First-principles data

When B1 Ga1 O4 Pb1 (Pnma) is calculated with GGA-PBEsol, the hole effective mass (harmonic mean over directions) is 2.795 mₑ.
When Ge2 Mn1 O5 (P-1) is calculated with r²SCAN (remark: not the ground state; doubtful), the hole effective mass (harmonic mean over directions) is 4.167 mₑ.
When O2 Si1 (P6322) is calculated with MVS (remark: doubtful), the hole effective mass (harmonic mean over directions) is 1.667 mₑ.
We ran LDA on Al7 As4 Sb3 (R3) (+2.4% uniaxial strain along [0001], other dimensions held) and found that its hole effective mass (harmonic mean over directions) is 0.194 mₑ.
We ran r²SCAN on O2 Pb2 Se2 Zr1 (I4/mmm) (+3% uniaxial strain along [110]) and found that its hole effective mass (harmonic mean over directions) is 0.292 mₑ, its strain energy per atom is 11.37 meV per atom and its uniaxial stress (tension positive) is 5.783 GPa.
We ran GLLB-SC on CdBH5 (C2/c) (on the lattice of ZnBH5) and found that its hole effective mass (harmonic mean over directions) is 0.918 mₑ.
When O6 Sb1 Y1 Zn2 (R3) is calculated with HSE (remark: doubtful), the hole effective mass (harmonic mean over directions) is 3.853 mₑ.
We ran LDA on H3 O4 P1 (Cm) (at 1 GPa) (remark: doubtful: it relaxed to a cell whose proportions differ from the given one's by over 8%) and found that its hole effective mass (harmonic mean over directions) is 2.056 mₑ.
We ran EV93 on Cd6 S5 Te1 (R3) and found that its hole effective mass (harmonic mean over directions) is 0.443 mₑ.
We ran PBEsol+D3(BJ) on Cd1 Hg1 Pb1 S4 Zn1 (Cm) (remark: doubtful) and found that its hole effective mass (harmonic mean over directions) is 1.364 mₑ.
We ran AM05 on In2 N6 Sc3 Y1 (Amm2) (-3.6% biaxial strain in the (001) plane) and found that its hole effective mass (harmonic mean over directions) is 0.517 mₑ.
When Cs6 Nb1 Se8 Ta1 (P-43m) is calculated with GGA-PBEsol, the hole effective mass (harmonic mean over directions) is 1.541 mₑ, the C11 is 34.19 GPa, the C12 is 2.80 GPa, the C44 is -4.86 GPa and the median optical transition energy E_med is 5.363 eV.
When Mg1 Se3 Sr2 (Immm) is calculated with GGA-PBEsol, the hole effective mass (harmonic mean over directions) is 0.393 mₑ.
We ran r²SCAN on S2 Sn1 (Fd-3m) (+1.2% shear strain between [001] and [110]) (remark: doubtful) and found that its hole effective mass (harmonic mean over directions) is 0.866 mₑ.
When CS2 (P42/mnm) (+2.25% biaxial strain in the (001) plane, other dimensions held) is calculated with r²SCAN+D3(BJ) (remark: doubtful), the hole effective mass (harmonic mean over directions) is 1.104 mₑ.
When Al4 Ga2 In1 P10 Sc3 (C2) is calculated with GGA-PBEsol, the hole effective mass (harmonic mean over directions) is 0.797 mₑ.
When CF5NS2 (P-1) is calculated with rev-vdW-DF2 (remark: doubtful), the hole effective mass (harmonic mean over directions) is 5.989 mₑ.
We ran LDA on C4H10Se (P1) (+0.5% biaxial strain in the (010) plane) and found that its hole effective mass (harmonic mean over directions) is 3.631 mₑ.
We ran TASK on LiCd2GaS4 (I-42m) and found that its hole effective mass (harmonic mean over directions) is 0.616 mₑ.
When a two-dimensional structure of Sb1 Sc1 Se3 (+1.6% biaxial strain in its plane) is calculated with LDA, the hole effective mass (harmonic mean over directions) is 0.389 mₑ, the strain energy per atom is 4.346 meV per atom and the average in-plane stress (tensile positive) is 1.610 N/m.
We ran r²SCAN on wurtzite GaP (P63mc) (at 2 GPa) and found that its hole effective mass (harmonic mean over directions) is 0.292 mₑ. Experimentally, GaP (cubic, F-43m) at ambient pressure has a hole mass of 0.6 m_e.
We ran r²SCAN on Co1 Cs1 O4 Rb2 (I-4m2) and found that its hole effective mass (harmonic mean over directions) is 2.149 mₑ.
When Bi1 F6 N1 S2 (Cmmm) is calculated with LDA (remark: doubtful: it relaxed to a cell whose proportions differ from the given one's by over 8%), the hole effective mass (harmonic mean over directions) is 0.891 mₑ.
We ran GLLB-SC on Cl10 H6 Pb4 Si4 (P-1) (-1.2% uniaxial strain along [100]) (remark: doubtful) and found that its hole effective mass (harmonic mean over directions) is 6.694 mₑ.